DFT results

Crystal  Symmetry  Case  Functional  Remark  Isotropic hyperfine coupling constant of ¹⁷⁷Hf [MHz]  Axial part (A∥ − A_iso)/2 of the ¹⁷⁷Hf hyperfine tensor [MHz]
monoclinic HfO2  P21/c  Al on Hf's site next to Ta on Hf's site, charge -1, spin 1/2, about C1 symmetry, nucleus: Hf with 7 O at 2.05 to 2.29 Å, 3.24 Å from the atom with the most spin  DFT-HSE06  hardly checked against measurements for such a metal; the isotropic part lacks core polarization  -8.75  0.91